Simulation summary

trigonal RhNpRuO6 (#163) | r2SCAN+U | nearest-neighbour Ru–O distance 2.02 Å | nearest-neighbour Rh–O distance 2.04 Å | nearest-neighbour Np–O distance 2.10 Å
monoclinic Cs2Y2PaS6 (#12) | r2SCAN+rVV10 | nearest-neighbour Pa–S distance 2.74 Å | nearest-neighbour Y–S distance 2.75 Å | nearest-neighbour Cs–S distance 3.50 Å
orthorhombic Fe6ZnAl (#38) | r²SCAN | first-neighbor distance r(Fe–Fe) 2.47 Å | nearest-neighbour Fe–Al distance 2.50 Å | nearest-neighbour Fe–Zn distance 2.50 Å
orthorhombic CsRb2Cl3 (#71) | r2SCAN+rVV10 | nearest-neighbour Rb–Cl distance 3.25 Å | nearest-neighbour Cs–Cl distance 3.35 Å